DFT results

| Formula | Symmetry | Theory | Electron band mass [m_e] |
|---|---|---|---|
| CaP2O4 | I4/mmm | SCAN | 0.32 |